Ca2CoZnO6 [C2/m] by LDA => net magnetic moment μ 0.30 μB per atom
Mn2Ge [P6_3/mmc], -2% strain applied along the [0001] axis by GGA-PBEsol => net magnetic moment μ 1.34 μB per atom